Simulation summary

compound & symmetry & theory & result \\
\hline
rhombohedral Fe4 Ga1 V3 & R$\bar{3}$m & OFR2 & cell volume per atom 11.5 Å³/atom \\
Ir4Si5 & P21/m & r2SCAN, from the Fermi surface & mean intraband plasma frequency 3.53 eV \\
orthorhombic SiAs$_{2}$ & - & perturbation theory (r2SCAN) & AMSET input high-frequency relative permittivity 10.4 \\
CdZnS2 & P-4m2 & r2SCAN+rVV10 & cell volume per atom 22.0 Å³/atom \\